Task: estimate the LAK on r2SCAN geometries result for an O atom (bonded to 1 In and 2 Ga; 2.62 Å from the defect) at an O vacancy holding one H (charge -1; as H on metal; the missing O was bonded to 3 In; nearest metals In at 1.9 Å, In at 1.9 Å, In at 2.0 Å, Zn at 2.9 Å and Ga at 3.5 Å) in amorphous InGaZnO<sub>4</sub> generated with a cooling rate of 3 K/ps (remark: such values missed their lab check; a learned potential made the glass; metals trap two of the electrons, and in HSE06 such forms are almost never as stable as charge +1; includes a lasting rearrangement of the glass).
Answer: ¹⁷O quadrupolar coupling constant C_Q 4.86 MHz

Q: What does r2SCAN+rVV10 give for the reaction HfCp(NMe2)3 → C11H22HfN3* + H* (by C-H scission; HfCp(NMe2)3 = (cyclopentadienyl)tris(dimethylamido)hafnium) at a full inhibitor layer of diethyl sulfide (bound by Et2S → C4H9S* + ½ H2; 2.7 per nm²), less one molecule per cell, on Cu (111), bare (surface cell area 1.48 nm²) (remark: not checked against measurements)?
A: The adsorbed-product state energy with respect to the isolated reactants is -0.39 eV.

Q: What does transition-state theory on rev-vdW-DF2//r2SCAN+rVV10 give for the reaction GeH4(g) → GeH3* + H* (dissociative adsorption) at two top atoms that surface each other across a trough (bare Si and bare Si) on otherwise H-passivated Si(110) surface (1.25 nm² supercell) (remark: r2SCAN+rVV10 missed its lab check on barriers; a barrierless path may exist; the saddle may be that of another motion)?
A: The log10 of the number of barrier crossings per second per free site from the gas at 1 Torr, 400 °C is 4.2, the log10 of the number of barrier crossings per second per free site from the gas at 1 Torr, 600 °C is 3.9, the log10 of the number of barrier crossings per second per free site from the gas at 1 Torr, 800 °C is 3.7 and the log10 of the number of barrier crossings per second per free site from the gas at 1 Torr, 1000 °C is 3.6.

Q: What does r2SCAN on r2SCAN+rVV10 geometries give for a C atom (bonded to O, and to Ni of the surface) of intact adsorbed CO on pristine NiAl(110) (coverage = 1.08/nm2)?
A: The atoms-in-molecules (AIM) charge on C in the ground state is 0.89 e, the final-state Bader charge of C, including the core-hole charge is 0.19 e and the increase in the adsorbate's Bader electron population with the core hole (an overestimate of the charge transfer) is 1.09.